Compound, Symmetry, System, Method, Result
tetragonal LuScCu2O2Se2, "P4mm, #99", -, HSE06, theoretical maximum bandgap in the neighbourhood of the Fermi energy 2.229 eV; theoretical energy gap between occupied and unoccupied states 2.229 eV
β-LiFePO4, -, "Va_Fe^0 defect, 28 atoms per supercell", HSEsol, theoretical maximum bandgap in the neighbourhood of the Fermi energy 1.427 eV; theoretical energy gap between occupied and unoccupied states 1.014 eV; net magnetic moment of the simulation cell (spin only) 14 μ_B; highest spin moment of any atom 4.199 μ_B
tetragonal Cs2ThBr5I, "I4mm, #107", "I_i^0 defect, 36 atoms per supercell", HSE06, theoretical maximum bandgap in the neighbourhood of the Fermi energy 3.350 eV; theoretical energy gap between occupied and unoccupied states 1.012 eV; net magnetic moment of the simulation cell (spin only) 1 μ_B; highest spin moment of any atom 0.663 μ_B
MgPb4S5, Immm, "neutral S vacancy (site 3 of 3), 30-atom cell", N12-SX, theoretical maximum bandgap in the neighbourhood of the Fermi energy 1.019 eV; theoretical energy gap between occupied and unoccupied states 1.019 eV
Sn2PtS6, -, "Sn_S^0 defect (next to 3 Sn) in a sheet, 27 atoms per supercell", HSE06, theoretical maximum bandgap in the neighbourhood of the Fermi energy 0.843 eV; theoretical energy gap between occupied and unoccupied states 0.843 eV
SrY2F8, C2, "O substituting for F (site 3 of 4), 1 in 24", HSE06, theoretical maximum bandgap in the neighbourhood of the Fermi energy 4.157 eV; theoretical energy gap between occupied and unoccupied states 4.157 eV; net magnetic moment of the simulation cell (spin only) 1 μ_B; highest spin moment of any atom 0.890 μ_B
tetragonal BaSr3Sb2O, "I4mm, #107", "Cl_O defect, 1 of 5 replaced", HSE06, theoretical maximum bandgap in the neighbourhood of the Fermi energy 1.338 eV; theoretical energy gap between occupied and unoccupied states 0.000 eV
tetragonal ordered Mg0.875Zn0.125O, "P4/mmm, #123", "Ag_Mg defect (site 4 of 4), 1 of 28 replaced", HSE03, theoretical maximum bandgap in the neighbourhood of the Fermi energy 2.518 eV; theoretical energy gap between occupied and unoccupied states 1.476 eV; net magnetic moment of the simulation cell (spin only) 1 μ_B; highest spin moment of any atom 0.463 μ_B
rhombohedral Cd5Zn2S6Se, "R3m, #160", "Cd_Zn^0 defect (next to 4 S), 42 atoms per supercell", HSE06, theoretical maximum bandgap in the neighbourhood of the Fermi energy 2.144 eV; theoretical energy gap between occupied and unoccupied states 2.144 eV
CaAsSe3, P1, -, RS-DDH, theoretical maximum bandgap in the neighbourhood of the Fermi energy 1.917 eV; theoretical energy gap between occupied and unoccupied states 1.917 eV
trigonal RbLiCrO4, "P31c, #159", "Va_Cr^0 defect, 42 atoms per supercell", r²SCAN+rVV10, theoretical maximum bandgap in the neighbourhood of the Fermi energy 2.297 eV; theoretical energy gap between occupied and unoccupied states 2.297 eV
WSSe, -, "Sb_W defect (next to 4 S and 2 Se) in a sheet, Sb doping level: 12.5%", PBEsol, theoretical maximum bandgap in the neighbourhood of the Fermi energy 0.371 eV; theoretical energy gap between occupied and unoccupied states 0.000 eV